Simulation summary

PBEsol gives a (001) slab of Ti₅VGa₆ (Immm) (film 17.5 angstroms in thickness) a work function of 4.08 eV.